crystal, space group, system, method, remark, result
LaOCl/PtTe2 bilayer, -, -, r2SCAN+rVV10 with HSE06 band edges, this method failed a lab check: barrier for holes, valence band discontinuity ΔEv (positive if higher in PtTe2) 3.54 eV
rock-salt LuTe, -, -, r2SCAN+rVV10, -, density 9.35 g/cm^3; decomposition energy ΔEd (compound minus competing phases) 68 meV/atom; atomization energy per atom 4.81 eV per atom; electronic DOS g(EF) 0.53 per eV per atom
"CsCl-type LiTl(111) grown on hexagonal Ru(0001), fit 3", -, -, r2SCAN+rVV10, -, interfacial work of separation 2.48 J m-2; shortest interfacial contact distance 2.61 Å; work function difference (LiTl minus Ru) -1.94 eV
"hexagonal BN(0001) on top of tetragonal CuGaS2(110), fit 2", -, -, r2SCAN+rVV10 with HSE06 band edges, -, valence band discontinuity ΔEv (positive if higher in BN) -0.564 eV; conduction band discontinuity ΔEc (positive if higher in BN) 2.77 eV
Bi3CuTi5, "P6_3/mcm, #193", (21-30) surface plane, r2SCAN+rVV10, -, E_vac − EF 4.12 eV
ZnO/Mg0.25Cd0.125Zn0.625O interface grown on GaN(0001), -, -, HSE06 with spin–orbit coupling, this method failed a lab check: barrier for holes, valence band discontinuity ΔEv (positive if higher in ZnO) 0.231 eV
tetragonal SnO2(110) grown on tetragonal TeO2(101), -, -, r2SCAN+rVV10, -, interfacial work of separation 0.786 J m-2; shortest interfacial contact distance 2.05 Å; interfacial dipole energy 0.912 eV
Sn/InGaAs2(110) Schottky contact, -, -, DFT (r2SCAN), -, specific interface energy γi 0.418 J m-2
"tetragonal AgInSe2(103) on top of cubic Si(100), fit 2", -, -, r2SCAN+rVV10 with HSE06 band edges, -, valence band discontinuity ΔEv (positive if higher in AgInSe2) -0.340 eV; conduction band discontinuity ΔEc (positive if higher in AgInSe2) -0.573 eV
I222 Ag2BaSnS4(010) on F-43m GaAs(111)B, -, -, r2SCAN+rVV10, -, interfacial work of separation 0.628 J m-2; shortest interfacial contact distance 2.25 Å; interfacial dipole energy -0.252 eV
bcc Li(100) on monoclinic MgV2O6(10-1), -, -, r2SCAN+rVV10 with HSE06 band edges, this method failed a lab check: a barrier's change between two metals on one substrate, φBn 0.431 eV; φBp 3.55 eV
P4/mmm TaRu(101) on P4/nmm ThOS(001), -, -, r2SCAN+rVV10, -, shortest interfacial contact distance 2.36 Å; interfacial dipole energy 0.0581 eV